Simulation summary

amorphous Si₃N₄ with surface densities of 4.3 NH₂ and 4.3 NH per nm², reaction [C2H3O2]* + Ru(EtCp)(NC4H4) → EtCp* + [C2H3O2]Ru(NC4H4) (Ru(EtCp)(NC4H4) = (ethylcyclopentadienyl)(pyrrolyl)ruthenium) at a full inhibitor layer of acetic acid (bound by AcOH + NH2* → C2H3O2* + NH3; 4.3 per nm²), 1.16 nm² surface unit cell; rev-vdW-DF2//r²SCAN+rVV10 (remark: not checked against measurements; from a constrained structure, not a true saddle; its edge-sharing tetrahedra may be unusually reactive; one patch of a glass that a learned potential made; the slab has a lower form); transition-state energy (relative to the separated reactants) 4.70 eV; activation barrier (from the adsorbed state) 5.46 eV
am-InGaZnO₄, In atom (bonded to 4 O; to 5 O without the defect; 2.70 Å from the defect) at interstitial H (charge -1; as a hydroxyl; nearest metals Zn at 2.6 Å, Ga at 2.7 Å, In at 2.7 Å, Zn at 2.8 Å and Ga at 2.8 Å); DFT (r2SCAN) (remark: not checked against measurements; a learned potential made the glass; metals trap two of the electrons, and in HSE06 such forms are almost never as stable as charge +1; without the cell's charged background, about 0.2 eV higher per unit of positive charge; with the core hole its sign may differ); initial-state In 1s binding-energy shift (relative to its element's mean in the defect-free film) 0.64 eV; initial-state In 1s binding-energy shift (relative to the same atom without the defect) 0.33 eV
gas-phase reaction Mo(N(CH3)2)4 + SiH3OH → Mo(N(CH3)2)3(OSiH3) + HN(CH3)2, second reactant: a molecular model of a lone silanol, in its smallest model; surface modeled: silica; ωB97X-D3(BJ); activation entropy at 298 K and 1 bar (from separated reactants, singlet path) -173.0 J/(mol K); zero-point contribution to the activation enthalpy (from separated reactants, singlet path) 1.1 kJ/mol
Ni atom inserted into amorphous SiO₂, Fermi level at the middle of the band gap; PBEsol on r²SCAN geometries (remark: not checked against measurements; a learned potential made the glass); most stable charge state 1 e
amorphous Ga-Zn oxide (Ga:Zn = 1:2), Ga atom (bonded to 4 O at 1.80 to 1.87 Å) (the 2nd highest in coupling of 3 such), defect-free, quenched sample 2; HSE06 on r²SCAN geometries (remark: such values missed their lab check; a learned potential made the glass); quadrupole coupling C_Q of ⁷¹Ga -9.8 MHz
GaN:Hf with compensating cation vacancies, layered hexagonal with the layers fixed flat, cation-site fractions 12.5% Hf and 4.17% vacant, fully relaxed Ga₄₀Hf₆N₄₈ supercell, one special quasi-random structure; DFT (r2SCAN) (remark: not checked against measurements); lattice constant a 3.353 Å; lattice constant c 4.732 Å
CaCu5-type Cu₅La (space group P6/mmm), r2SCAN-relaxed structure; r²SCAN with spin–orbit coupling; product ρλ of resistivity and mean free path (constant mean free path, along a) 14.1 ×10⁻¹⁶ Ω m²; product ρλ of resistivity and mean free path (constant mean free path, along c) 6.80 ×10⁻¹⁶ Ω m²; product ρλ of resistivity and mean free path (constant mean free path, from the conductivity's mean over directions) 10.4 ×10⁻¹⁶ Ω m²
CoSi2 (space group Fm-3m), interstitial Ni; r²SCAN + defect scattering theory (remark: not checked against measurements); residual resistivity in the dilute limit 6.43 μΩ cm per at.%
alpha-aluminum(III) oxide, (V_O + V_O) complex, charge -1, spin 1/2, about Ci symmetry, nucleus: O with 4 Al at 1.84 to 1.97 Å, 3.04 Å from the atom with the most spin, mean of 2 alike; hybrid DFT (HSE06); isotropic ¹⁷O hyperfine coupling a -20.2 MHz; axial ¹⁷O hyperfine coupling b (A∥ = a + 2b) -1.72 MHz; quadrupole coupling eQVzz/h of ¹⁷O 2.15 MHz; field-gradient asymmetry η 0.66; net spin on the atom (in its Voronoi cell) 0.014 electrons; net s spin on the atom (in its PAW sphere) 0.002 electrons
clean molybdenum (110) surface, reaction [C5H14NSi]* + SiH2(NEt2)2 → NEt2* + [C5H14NSi]SiH2(NEt2)* (SiH2(NEt2)2 = bis(diethylamino)silane) at a full inhibitor layer of (dimethylamino)trimethylsilane (bound by SiMe3(NMe2) → SiC5H14N* + ½ H2; 2.0 per nm²), 1.54 nm² slab cell, gas phase at 10 Pa; transition-state theory on optB88-vdW//r²SCAN+rVV10 (remark: not checked against measurements; from a constrained structure, not a true saddle; the final products' energy is unknown; with estimated vibrations); log10 of the net rate per site in s⁻¹, ignoring competing reactions (150 °C) -35.8; log10 of the net rate per site in s⁻¹, ignoring competing reactions (250 °C) -29.6; log10 of the net rate per site in s⁻¹, ignoring competing reactions (350 °C) -25.4
N on O's site in amorphous In-Ga-Zn oxide (In:Ga:Zn = 3:1:1), at an O site originally bonded to In at 2.06 Å, In at 2.06 Å, In at 2.17 Å, Fermi level at the conduction band minimum, against ½N2 and ½O2; DD-PBE0 (remark: a learned potential made the glass; not checked against measurements, and a related check on crystals missed; one site in one model); formation energy (charge +1) 5.19 eV; formation energy (charge -1) 3.47 eV
Si/Ti-terminated C54-TiSi₂(131) with one Ti atom at 4.6 Å depth replaced by F, cell edges a₀ < b₀ < c₀, F sits off the site in the optimized structure; r²SCAN+rVV10 on rescaled rev-vdW-DF2 geometries (remark: the same calculation in rev-vdW-DF2 missed its lab check on pure metals; a host atom moved far off its site); substitution energy (F taken from gaseous HF minus ½ H2, Ti returned to solid Ti) 4.30 eV
ZrSi₂ (zirconium disilicide) (space group Cmcm), jump of one matrix silicon atom into an adjacent vacant silicon site, Si(4c) → Si(4c) jump between equivalent sites, d = 2.39 Å, fractional displacement (0, -0.1, -0.5), site with nearest neighbor Si at 2.39 Å; r²SCAN + a wind-force scattering model (remark: this method missed its lab check; the calculated sign isn't robust; its sign is often wrong in transition metals); electron-wind coefficient K, the wind's effective charge times the resistivity (negative if pushed along the electron flow) (current along the jump) -17 μΩ cm; electron-wind coefficient K, the wind's effective charge times the resistivity (negative if pushed along the electron flow) (current along b) -25 μΩ cm; electron-wind coefficient K, the wind's effective charge times the resistivity (negative if pushed along the electron flow) (current along c) -11 μΩ cm
the gas-phase dissociation AlMe2(OSiH3)⁻ → AlMe2 + SiH3O⁻; ωB97M-V//ωB97X-D3(BJ) (remark: not checked against measurements); dissociation energy at 0 K 2.78 eV
amorphous SiO₂ film surface with an areal OH density of 4.1/nm², WCl5 adsorbed on a full inhibitor layer of (dimethylamino)trimethylsilane (bound by SiMe3(NMe2) + H* → SiC3H9* + C2H7N; 2.8 per nm²), less one molecule per cell,, 1.45 nm² surface unit cell; transition-state theory on rev-vdW-DF2//r²SCAN+rVV10 (remark: not checked against measurements; one patch of a glass that a learned potential made; the slab has a lower form; with estimated vibrations); Arrhenius activation energy of molecular desorption (400 °C) 0.58 eV; log10 of the rate constant of molecular desorption in s⁻¹ (250 °C) 11.7; log10 of the rate constant of molecular desorption in s⁻¹ (400 °C) 12.9
single tungsten adatom on a pseudomorphic gold monolayer on tungsten (110); r²SCAN+rVV10 (remark: this method missed its lab check on metal adatoms; a lower site may have been missed; the adatom is metastable, as it's lower once it enters or rearranges the surface; functionals disagree on its spin; the added element's arrangement is assumed); adsorption energy from the free atom (negative if bound) -3.494 eV
a Ge dangling bond (backed by three Ge) near the interface of Al2O3 on Ge(001), 0.7 Å into the Ge from interface 1, the upper (001) face of Ge against Al2O3, total charge 0, reaction: Ge• + H2O → Ge-OH + H; HISS (remark: one path at one site in one model; the released atom ends up bonded, not free; not checked against measurements); reverse barrier 0.80 eV
amorphous In-Zn oxide (In:Zn = 1:2), O atom (bonded to 2 In and 2 Zn; 2.46 Å from the defect) at interstitial H (charge -1; as H on metal; nearest metals Zn at 1.6 Å, In at 2.0 Å, Zn at 2.3 Å, Zn at 2.8 Å and In at 3.3 Å); DFT (r2SCAN) (remark: not checked against measurements; a learned potential made the glass; usually not the lowest form at this charge; without the cell's charged background, about 0.2 eV higher per unit of positive charge; with the core hole its sign may differ); initial-state O 1s binding-energy shift (relative to its element's mean in the defect-free film) -0.05 eV; initial-state O 1s binding-energy shift (relative to the same atom without the defect) -0.29 eV
clean ruthenium (0001) surface, reaction [C5H6O2]H* + Ru(dmpd)2 → [C5H6O2]Ru(dmpd)* + Hdmpd (Ru(dmpd)2 = bis(2,4-dimethylpentadienyl)ruthenium) at a full inhibitor layer of acetylacetone (enol) (bound by Hacac → C5H7O2* + ½ H2; 2.5 per nm²), 1.57 nm² surface unit cell; r²SCAN+rVV10; Bader charge of the reacting O atom at the transition state -1.15 e; Bader charge of the reacting H atom at the transition state 0.48 e; Bader charge of the reacting Ru atom at the transition state 0.85 e; Bader charge of the reacting C atom at the transition state -0.16 e
the gas-phase ion-pair formation e⁻ + GeH3(iPr) → GeH2(iPr)⁺ + H⁻ + e⁻; B2GP-PLYP-D3(BJ)//ωB97X-D3(BJ) (remark: not checked against measurements); thermochemical threshold energy at 0 K 10.06 eV
monoclinic ZrO2 (space group P21/c), Ca on Zr's site, net spin 0 μB at charge 0 and 1 μB at charge -1; hybrid DFT (HSE06) (remark: one charge is never the lowest (negative U); the carrier changes its orbital on the way; one vibration describes it poorly; the host also self-traps holes; from an extrapolated curve; such barriers missed their lab check, and real ones can be far lower); Marcus capture barrier (hole capture at charge -1) 0.20 eV
clean copper (111) surface, reaction TaCl5 → TaCl4* + Cl*, 0.88 nm² slab cell, gas phase at 10 Pa; transition-state theory on rev-vdW-DF2//r²SCAN+rVV10 (remark: this method missed its lab check on sticking probabilities; the product can fall back, so it assumes a further step that takes 1 s); log10 of the net rate per site in s⁻¹, ignoring competing reactions (150 °C) 1.8; log10 of the net rate per site in s⁻¹, ignoring competing reactions (250 °C) -1.0; log10 of the net rate per site in s⁻¹, ignoring competing reactions (350 °C) -2.9; log10 of the net rate per site in s⁻¹, ignoring competing reactions (450 °C) -4.2
Ir (iridium) (space group Fm3̄m), V_Ir defect, larger 256-site supercell; DFT (PBEsol) (remark: the same calculation in r2SCAN missed its lab check on diffusion in compounds, but not in pure metals); formation energy 1.88 eV
magnesium-doped zinc blende ZnO, 25 at.% on the cation sublattice, fully relaxed Zn₃₆Mg₁₂O₄₈ supercell, one special quasi-random structure; DFT (r2SCAN) (remark: not checked against measurements); lattice constant a 4.553 Å
gas-phase ion-pair formation e⁻ + (SiH2O)3 → H5O3Si3⁺ (SMILES O1[SiH]O[SiH2]O[SiH2]1) + H⁻ + e⁻, parent molecule: cyclotrisiloxane; PBE0-D3(BJ)//ωB97X-D3(BJ) (remark: not checked against measurements); thermochemical threshold energy at 0 K 10.06 eV
gaseous ZrCl4(py)⁻, doublet, anion of: tetrachloro(pyridine)zirconium; ωB97X-D3(BJ); largest Cl-Zr-N angle 116 degrees
unsupported 5-cation-layer (111) slab cleaved from ferroelectric o-Hf₀.₅Zr₀.₅O₂ (Pca21), polar axis along [001], Hf and Zr ordered in alternate layers, 1×2 supercell, F⁻ adsorbates (positive face) paired with substitutional F_O (negative face), 3 of each per 91 Å²; one-shot HSE06 on r²SCAN+rVV10 orbitals and geometries (remark: not checked against measurements); energy of the crystal that it was cut from relative to the bulk monoclinic (P21/c) phase 66.1 meV per cation; change in ionisation energy from the bare film (from the bulk band edge, mean of both faces) -0.38 eV
dissociation of adsorbed CHCHCH into adsorbed C₂H₂ and CH on the Si-terminated TaSi₂(101̄2) surface; rev-vdW-DF2 (remark: the surface itself rearranges); C-C distance in the transition state (breaking bond) 2.00 Å; magnitude of the transition state's imaginary frequency (rigid slab) 259 cm-1; net Bader charge on the adsorbate in the transition state -2.76 e; zero-point correction to the forward barrier -0.10 eV
P21/c monoclinic phase of HfO₂ with La dopants on 3.12% of cation sites and Nb co-dopants on 3.12%, fully relaxed Hf₃₀LaNbO₆₄ supercell, one special quasi-random structure; DFT (PBEsol) (remark: not checked against measurements); shortest edge of the pseudocubic cell 5.113 Å; middle edge of the pseudocubic cell 5.192 Å; longest edge of the pseudocubic cell 5.278 Å
perovskite KTaO3, (001) film at +3% biaxial strain, space group Amm2; r²SCAN+rVV10 (remark: not checked against measurements); strain energy relative to the stress-free cell 112.3 meV per formula unit; mean in-plane stress (positive if tensile) 7.5 GPa
wurtzite gallium mononitride, (V_Ga + As_N) complex, charge -2, spin 1/2, about Cs symmetry, nucleus: Ga with 4 N at 1.94 to 1.95 Å, 5.41 Å from the atom with the most spin, mean of 2 alike; hybrid DFT (HSE06); quadrupole coupling eQVzz/h of ⁶⁹Ga 3.02 MHz; field-gradient asymmetry η 0.56; net spin on the atom (in its Voronoi cell) 0.003 electrons; net s spin on the atom (in its PAW sphere) 0.001 electrons; net p spin on the atom (in its PAW sphere) 0.002 electrons; net d spin on the atom (in its PAW sphere) 0.001 electrons
fluorinated m-HfO₂(001) with 7.6 bridging F/nm², surface O atom (bonded to 2 Hf, and to Si of the adsorbate; level with the adsorbate-free surface's top heavy atom) beside reacted SiMe3Cl (split into C3H9Si (on O) and Cl (on Hf)), at a coverage of 0.95/nm²; HSE06 ΔSCF on r²SCAN+rVV10 geometries (remark: its lab check passed, but had no case like this; one of several forms of this termination; the surface is metastable, as it has a lower form; other products may be lower); core-level O 1s binding energy (from the vacuum level of the adsorbate-free surface, calibrated to one measured line) 537.07 eV; core-level O 1s binding-energy shift (relative to the substrate's own line) 0.59 eV